AlB2N3 in No. 156, external pressure of 10 GPa
functional: LDA
calculated smallest direct gap: 3.969 eV

Zr2Si2TeSe in No. 99, +2% equibiaxial strain in (110), other strain components zero
functional: HSE06
wavenumber of the lowest-lying optical phonon at the Brillouin zone centre (negative if imaginary): 81.44 cm^-1

carbon subsulfide in No. 64, external pressure of 2 GPa
functional: r2SCAN+D3(BJ)
remark: without LO-TO splitting
highest Γ-point phonon frequency: 2199 cm^-1

VRh in No. 221
functional: PBEsol+SOC
density of states within about 0.2 eV of the Fermi energy: 1.554 states/eV per atom
highest spin moment of any atom: 1.187 μB
maximum absolute m_orb over all atomic sites: 0.005 μB

Co3PdGeSi3 in No. 146
functional: PBEsol
density of states within about 0.2 eV of the Fermi energy: 0.438 states/eV per atom
modulus of rigidity (Hill average): 83.76 GPa
E_Hill: 221.1 GPa
single-crystal elastic constant C11: 314.7 GPa
single-crystal elastic constant C12: 144.4 GPa
single-crystal elastic constant C13: 146.8 GPa

CaAu3Si in No. 107
functional: PET-OMat-S (machine-learned potential)
bulk modulus B: 83 GPa

CaLa2ZrO6 in R3
functional: revPBE0+SOC
calculated smallest direct gap: 6.995 eV

ordered AlP0.5As0.5 in No. 156, external pressure of 2 GPa
functional: GLLB-SC
calculated bandgap: 2.91 eV

Ru2Co in No. 189
functional: r2SCAN
average volume per atom: 12.4 Å^3/atom

NbPt2Al3 in P4/mmm
functional: r2SCAN
formation energy per atom: -0.79 eV/atom

Sc2S2Se in No. 71
functional: M06
calculated bandgap: 2.92 eV

Zr2MoAu in No. 123
functional: WC
formation energy per atom: -0.37 eV/atom